{"formula": "LiGeTaO5", "sg": "C2/c", "xc": "r2SCAN", "band gap pressure coefficient [meV/GPa]": 22.6, "calculated band gap volume deformation potential [eV]": -2.71, "calculated slope of the minimum direct gap vs. ln(V/V0) [eV]": -2.71, "inverse volume compressibility [GPa]": 120}
{"formula": "tetragonal MgIn4Sn4", "sg": "I4/mmm, No. 139", "xc": "r2SCAN", "average Bader charge of Mg [e]": 1.44, "average Bader charge of In [e]": 0.04, "average Bader charge of Sn [e]": -0.41}